- CdP2Sn chalcopyrite: r2SCAN+rVV10 E_form -0.16 eV atom⁻¹; vs experimental value: formation enthalpy = -89.8 kJ/mol
- CaScGaO4 (calcium scandium gallium oxide) (R3m, No. 160): r²SCAN theoretical bandgap energy 3.66 eV
- Ti3Sn5S12 (titanium tin sulfide) (Pm, No. 6): r2SCAN+rVV10 density 4.22 g/cm^3, formation energy with respect to competing phases 7 meV per atom, E_coh per atom 4.41 eV atom⁻¹
- Zn-Al compound ZnAl2 (P-3m1, No. 164), (0001) face: RPBE E_ads(O) from RPBE -1.62 eV, CO adsorption energy (RPBE) -0.14 eV, E_ads(O) − E_ads(CO) (RPBE) -1.48 eV